Computed values

Within r²SCAN, Ag2ZnSiS4 (Pc) (+3% biaxial strain in the (010) plane) is found to have a static dielectric constant of 10.